Calculated properties

Pt2ZnZr in No. 123
functional: HSE06 hybrid DFT
formation energy: -0.84 eV/atom

Ag3NbSeTe3 in No. 160
functional: AM05
formation energy: -0.12 eV/atom

AgCu3InMg in No. 160
functional: GGA-PBEsol
formation energy: -0.08 eV/atom

Ga2MgSr in No. 160
functional: optB88-vdW
remark: doubtful: it includes the strain energy of another functional's geometry
formation energy: -0.27 eV/atom

AuPdPt2Sr8 in No. 2
functional: r2SCAN meta-GGA
formation energy: -0.58 eV/atom

Sr3Lu4O9 in R3
functional: rVV10
remark: doubtful: it includes the strain energy of another functional's geometry
formation energy: -3.42 eV/atom

AgC2Cs in No. 123
functional: r2SCAN+SOC
formation energy: 0.26 eV/atom

Al3GaW8 in No. 71
functional: r2SCAN meta-GGA
formation energy: 0.05 eV/atom

In2SSe in No. 160
functional: DFT-LDA
formation energy: -0.54 eV/atom

C3Ge5 in No. 8
functional: GGA-PBEsol
formation energy: 0.60 eV/atom

Hf2NbN2 in R-3m
functional: HSE06 hybrid DFT
formation energy: -1.22 eV/atom

A15 IrTi3 in No. 223
functional: optB88-vdW
formation energy: -0.60 eV/atom

CMo2Zn in No. 187
functional: GGA-PBEsol
formation energy: 0.02 eV/atom

Ge3STe5 in No. 156
functional: rVV10
formation energy: 0.02 eV/atom

Ga5AlP2As4 in R3
functional: MACE-MPA-0 (machine-learned potential)
formation energy: -0.40 eV/atom

O4Rb2Te in No. 121
functional: r2SCAN+D3(BJ)-ATM
formation energy: -1.47 eV/atom

Mo4NbPt2Ru in No. 115
functional: r2SCAN meta-GGA
formation energy: -0.21 eV/atom

HfN2Zr in No. 194
functional: RPA@r2SCAN
formation energy: -1.87 eV/atom

Co5Al4Ge in P4/mmm
functional: DFT-LDA
remark: doubtful: it includes the strain energy of another functional's geometry
formation energy: -0.51 eV/atom

Al2AsBa2P3Sr in No. 8
functional: r2SCAN meta-GGA
formation energy: -1.15 eV/atom

Br6INa in No. 148
functional: PET-MAD-S 1.6+D3(BJ) (machine-learned potential)
formation energy: -0.64 eV/atom

B2GeMgO6 in No. 148
functional: DFT-LDA
remark: doubtful: it includes the strain energy of another functional's geometry
formation energy: -2.68 eV/atom

MgMn3SeTe3 in No. 5
functional: PET-OMat-S (machine-learned potential)
formation energy: -0.35 eV/atom

Be5Ti in No. 191
functional: PBEsol+SOC
formation energy: -0.20 eV/atom

Sr3Y4O9 in R3
functional: SevenNet-0 (machine-learned potential)
formation energy: -3.23 eV/atom

Lu2Pd2Si in No. 71
functional: SG4
remark: doubtful: it includes the strain energy of another functional's geometry
formation energy: -0.90 eV/atom

FLaS in No. 166
functional: GGA-PBEsol
formation energy: -3.04 eV/atom

stannite Ag2CoS4Sn
functional: AM05
remark: not the ground state; doubtful: it includes the strain energy of another functional's geometry
formation energy: -0.13 eV/atom

Br2CdCl2Li2 in No. 65
functional: r2SCAN+D4
formation energy: -1.70 eV/atom

Cd2Hg2SeS3 in C2
functional: MACE-MPA-0+D3(BJ) (machine-learned potential)
formation energy: -0.43 eV/atom

PbRb2Se4SnSr in No. 8
functional: vdW-DF3-opt1
formation energy: -1.12 eV/atom

NiSn4 in No. 69
functional: optPBE-vdW
formation energy: -0.05 eV/atom